* 1T-TaSe2: rVV10 lowest optical phonon at the zone centre (negative if imaginary) 138.4 cm⁻¹
* In in Pm-3n: PBEsol lowest optical phonon at the zone centre (negative if imaginary) 22.82 cm⁻¹
* InSn in P4/mmm: optB88-vdW lowest optical phonon at the zone centre (negative if imaginary) 19.84 cm⁻¹
* Ag5Cu3 in P4/mmm, under uniaxial strain of +1.5% in the [110] direction, other dimensions fixed: PBEsol lowest optical phonon at the zone centre (negative if imaginary) 49.82 cm⁻¹